Computed values

LiAsF6 (R-3), S atom occupying a F lattice site (SF); r²SCAN with HSE06 band edges (remark: further charges may be stable); zero phonon line (hole capture at charge -1): 6.07 eV; relaxation energy (hole capture at charge -1): 1.37 eV; mean phonon energy (hole capture at charge -1): 59 meV; lower bound on the Huang Rhys factor (hole capture at charge -1): 23.4; classical barrier to nonradiative capture (hole capture at charge -1): 4.02 eV; emission peak if radiative (hole capture at charge -1): 4.70 eV
C10H10O5Pb (P-1); HSE06; calculated layer band gap: 5.04 eV
C40 CrSi2, (10-11)-oriented surface, terminated by a half layer of Si over Si; r2SCAN; work function: 4.86 eV [experiment: CrSi2 (P6222): work function = 3.7 eV]
Zn2SiO4 (I-42d), (001) surface, ending in 2 O over half a plane of Zn and Si, from the bulk band edges; HSE06; ionization potential: 8.53 eV
Pb6O4(BO3)(NO3) (Pmmn), (011) surface, ending in O over O; r²SCAN+rVV10; filled surface states above valence top: 0.19 eV; tensile surface stress averaged over directions: -0.1 N/m
Sc2Se3 (C2/c), (10-1) surface, ending in Sc2Se3 over Sc2Se3, from the bulk band edges; HSE06; ionization potential: 5.71 eV
Sm(IO3)3·2H2O (P-1), (010)-oriented surface, terminated by a half layer of O over a half layer of H, O, 2 H, a half layer of O and IO; r²SCAN+rVV10; surface energy: 0.50 J/m²
Li2PdSb (F-43m), (111)-oriented surface, terminated by Li over Pd; r2SCAN; work function: 2.94 eV
AgAu2F12 (P-1); HSE06; calculated layer band gap: 2.50 eV
Sc(TeO3)F (Pnna), antisite Sc on the Te sublattice (ScTe), at the defect's most favorable μ limit; r²SCAN with HSE06 band edges; formation energy with Fermi level in mid gap: 1.62 eV
YMgZn (P-62m), (10-10)-oriented surface, terminated by Y over Zn; r2SCAN; surface energy: 1.33 J/m²
MgO (Fm-3m), (100)-oriented surface, terminated by MgO over MgO, from the bulk band edges; HSE06; ionization potential: 6.10 eV [experiment: ionisation energy = 6.7 eV (rock-salt, (100) face)]
LaCu2O4 (I41/a), (211)-oriented surface, terminated by Cu over O, from the bulk band edges; HSE06; electron affinity: 3.35 eV
URhGa5 (P4/mmm), (001)-oriented surface, terminated by a half layer of Rh over 2 Ga; r2SCAN; surface energy: 1.53 J/m²
rhombohedral CuTi2S4, (10-11)-oriented surface, terminated by Ti over 2 S and, on the other side, terminated by Ti over Ti and 2 S; r2SCAN; mean surface energy: 0.85 J/m²; mean tensile surface stress averaged over directions: -0.6 N/m
Y3BiO7 (P-1), (010)-oriented surface, terminated by 3 O over Y, from the bulk band edges; HSE06; electron affinity: 4.00 eV
15R-ZnS (R3m), S on Zn's site, site 3a at 0 0 0; r²SCAN with HSE06 band edges; transition level above valence band (-1/-2): 2.05 eV; transition level below conduction band (-1/-2): 1.37 eV
Nb5Si3 (I4/mcm), (101)-oriented surface, terminated by a half layer of Si over Nb; r2SCAN; work function: 4.11 eV
Eu3Cu2Zn2P4 (P-3m1), (10-10)-oriented surface, terminated by a half layer of Eu over CuZnP2; r2SCAN; tensile surface stress averaged over directions: -0.1 N/m
zincblende SiC, B–vacancy complex (BC–VC); r2SCAN; lowest energy found relative to the nearest pair (charge -1, 4.36 Å apart): 0.60 eV
C8H12CoN2O4S (Pmc21), (100)-oriented surface, terminated by O over CoSO2 and, on the other side, terminated by H over N; r²SCAN+rVV10; mean surface energy: 0.56 J/m²; mean tensile surface stress averaged over directions: 0.6 N/m
Sn3VBr8 (R-3m); r²SCAN+U+rVV10; calculated layer band gap: 2.14 eV; calculated layer band gap with spin-orbit coupling: 2.09 eV
HfMnSb2 (P-3m1), dilute Cu impurity; r2SCAN (remark: it replaces Mn; with a chemical potential of -0.35 eV for the replaced atom); heat of solution from its element: 0.46 eV
Sr3W2O9 (C2/c), native Sr interstitial (Sr_i); HSE06 (remark: further charges may be stable); transition level above valence band (+2/0): 3.68 eV; transition level below conduction band (+2/0): 0.62 eV
Ba2Si5N8 (Pmn21), Ni atom occupying a Si lattice site (NiSi), 4b (0.25 0.66 0.19), allowed μi giving the lowest defect E_form; r²SCAN with HSE06 band edges (remark: further charges may be stable); formation energy with Fermi level at valence band top (charge 0): 4.00 eV; formation energy with Fermi level at valence band top (charge -1): 4.97 eV; formation energy with Fermi level at valence band top (charge -2): 7.36 eV; formation energy with Fermi level at valence band top (charge -3): 11.37 eV; formation energy with Fermi level at valence band top (charge -4): 16.39 eV
ZrF4 (P21/c), O atom occupying a F lattice site (OF), 4e Wyckoff site, (x, y, z) = (0.01, 0.04, 0.71); r²SCAN with HSE06 band edges; emission width at 300 K (electron capture at charge 0): 0.87 eV
LaPtZn3 (Cmcm), (001)-oriented surface, terminated by a half layer of Zn over LaPtZn; r2SCAN; outer atoms move out from slab middle (Zn): -0.31 Å
Mg2Si (Pnma), (101)-oriented surface, terminated by MgSi over Mg; r2SCAN; surface energy: 0.94 J/m²
Ca3TeO6 (P21/c), interstitial H atom (H_i); DD-RSH-CAM; transition level above valence band (+1/-1): 5.39 eV; transition level below conduction band (+1/-1): 1.89 eV
WO3 (P21/c), interstitial Mg, in the growth that favours it most; r²SCAN with HSE06 band edges (remark: further charges may be stable); formation energy with Fermi level at valence band top (charge +2): -4.68 eV; formation energy with Fermi level at valence band top (charge +1): -1.66 eV; formation energy with Fermi level at valence band top (charge 0): 1.42 eV
EuSi6 (Cmcm), (100)-oriented surface, terminated by EuSi6 over EuSi6; r2SCAN; outer atoms move out from slab middle (Eu): -0.03 Å
SrV2O6 (C2/m), electron trapped by its own lattice distortion; r2SCAN (remark: The perfect crystal gains by a distortion that a defect or a carrier set off in another calculation, so it is probably unstable at 0 K, and these numbers are for the undistorted form); trapping energy: 0.62 eV; level below conduction band: 1.46 eV; distortion energy: 0.84 eV; hopping barrier: 0.17 eV